Computed values

crystal & space group & system & functional & result \\
\hline
orthorhombic AuIn & No. 62 & - & r²SCAN & net magnetization 0.00 μ_B/atom \\
B2 uranium monoantimonide & - & - & r²SCAN & rigidity modulus 31 GPa; E 83 GPa \\
orthorhombic BaMg$_2$O$_3$ & No. 71 & - & r2SCAN+rVV10 & cell volume per atom 13.1 Å3/atom \\
tetragonal BaLi$_2$SnTe$_4$ & No. 121 & - & HSE06+D3 & calculated minimum direct band gap 1.15 eV; calculated band gap with SOC 1.14 eV; mass per unit volume 5.21 g cm⁻³; energy relative to the most stable decomposition products 26 meV/atom \\
orthorhombic AgCd$_2$InS$_4$ & No. 31 & - & an optimally tuned hybrid (PBE-based) & optimally tuned α$_{SR}$ 27.6 %; mean-square spread of the Wannier orbital chosen for optimal tuning 2.71 Å² \\
monoclinic Au$_2$BaZn$_3$ & No. 12 & compare: structure & LDA & LDA equilibrium volume 20.38 Å3/atom; LDA-calculated formation enthalpy ΔH$_f$ at 0 K -0.405 eV atom⁻¹ \\
monoclinic HfO$_{48}$Pb$_8$Ti$_{15}$ & No. 8 & - & B3LYP & net magnetization 0.00 μ_B/atom \\
tetragonal Hf$_2$NbTl & No. 123 & face: (0 0 1) & r²SCAN & minimum surface energy among terminations of the (001) plane 0.66 J m-2; work function of the most stable (001) termination 3.60 eV \\
cubic AsKPt & No. 198 & - & r²SCAN & net magnetization 0.00 μ_B/atom \\
tetragonal CuGeInS$_4$ & No. 82 & - & HSE06+D3 & formation energy -0.53 eV atom⁻¹ \\
hexagonal IrLi & No. 187 & (0001) slab & r²SCAN & surface energy per unit area 1.43 J m-2 \\
Al2SiTe & P-3m1 & - & r²SCAN & cell volume per atom 26.7 Å3/atom \\